Calculated properties

1. titanium substituted on a Si site at the CSL interface between C54-type TiSi2(001) and N-terminated wurtzite AlN(000-1), one antisite atom per 0.79 nm², matched at 4:9 surface cells, rotated by 0.1°, AlN strained by 2.5% and 1.9%, with a the shortest axis and c the longest: r2SCAN (remark: not checked against measurements; an idealized interface, with no sites tried inside the AlN; the conductor would break within itself first; the fracture surfaces are metastable) antisite free-surface segregation energy, TiSi2 fracture surface vs bulk TiSi2 substitutional site (negative if favourable) -1.93 eV